Calculated properties

compound	space group	case	theory	remark	result
Al2ScSi (1 0 0) surface	I-4m2	9.7-Å-thick slab	GGA-PBEsol	-	E_surf 1.43 J/m2
Ir5Ru9	P3m1	-	vdW-DF-C09	doubtful: it includes the strain energy of another functional's geometry	ΔE_f -0.01 eV atom⁻¹
AlTi2C MAX phase	P63/mmc	Bi_Ti, sublattice concentration 1/16	r2SCAN+SOC	-	DOS within ~0.4 eV of E_F 0.390 states/eV per atom
NiRh3 (1 1 0) surface	Pmmm	10.8-Å-thick slab	HSEsol	-	calculated energy gap 0.00 eV
FeGdSi	P4/nmm	Ga_Si, sublattice concentration 1/8	GGA-PBEsol	-	DOS within ~0.4 eV of E_F 0.946 states/eV per atom; spin polarization near E_F -5.56 %; total spin magnetic moment of the cell 59.12 Bohr magnetons; max. atomic spin moment m_s 7.064 Bohr magnetons
Ga2CuSc2	P4/mbm	Sc_Ga⁰, vs. pure elements, 30 atoms/cell	SevenNet-l3i5 (machine-learned potential)	-	formation energy 1.57 eV
AlIn5P4Sb2	Pmm2	In_P⁰ (site 1 of 3), 24 atoms/cell	DD-r2SCANH	-	max. atomic spin moment m_s 0.000 Bohr magnetons
YPdZn	P31m	In substituting for Zn, 1 in 9	HSE06	-	DOS within ~0.4 eV of E_F 0.550 states/eV per atom